Ga8Te2Se5S [P3m1, No. 156] / PBE+D3(BJ) / a 3.836 Å / lattice constant c 32.09 Å
RuNiGeSi [P21, No. 4] / DFT (r2SCAN) / a 4.643 Å / b lattice parameter 4.645 Å / lattice constant c 4.707 Å
Mg2ZnO3 [P-3m1, No. 164], F-on-O substitution (F_O) (next to 3 Mg and 3 Zn), 1 out of 12 / DFT-PBE / a 3.054 Å / lattice constant c 7.537 Å / mean dopant–neighbour distance over the 6 closest atoms 2.273 Å / volumetric strain based on volume per atom 3.543 %
W5Mo2C7 [Cm, No. 8] / DFT (r2SCAN) / a 7.581 Å / b lattice parameter 2.914 Å / lattice constant c 13.18 Å
L12 AgAu3 [Pm-3m], Cu substituting for Ag, 1 in 8 / DFT-PBEsol / a 4.062 Å / mean dopant–neighbour distance over the 12 closest atoms 2.834 Å / volumetric strain based on volume per atom -0.846 %
wurtzite CdTe, Al-on-Cd substitution (Al_Cd), dopant: Al, 5.56% / DFT-PBEsol / a 4.610 Å / lattice constant c 7.443 Å / mean dopant–neighbour distance over the 4 closest atoms 2.684 Å / volumetric strain based on volume per atom 0.044 %
NbMoSSe3 [P3m1, No. 156], As-on-Se substitution (As_Se) (site 1 of 3), 1 out of 12 / PBE+D3(BJ) / a 3.323 Å / lattice constant c 12.29 Å / mean dopant–neighbour distance over the 3 closest atoms 2.548 Å / volumetric strain based on volume per atom -0.992 %
In3GaP2As2 [R3m, No. 160] / DFT (r2SCAN) / a 4.171 Å / lattice constant c 40.90 Å